According to r²SCAN, intermetallic Mg$_{8}$Ni$_{2}$Ir [C2/m] has a perceptual lightness L* of 80, a redness (a*) of 3, a yellowness (b*) of -4 and a chroma C* of 5.
According to r²SCAN, potassium cuprate(III) (KCuO$_{2}$) [Cmcm] has an elastic tensor component C$_{11}$ of 29.1 GPa, an elastic tensor component C$_{12}$ of 29.2 GPa, an elastic tensor component C$_{13}$ of 17.4 GPa, an elastic tensor component C$_{22}$ of 88.1 GPa, an elastic tensor component C$_{23}$ of 30.1 GPa and an elastic tensor component C$_{33}$ of 211 GPa.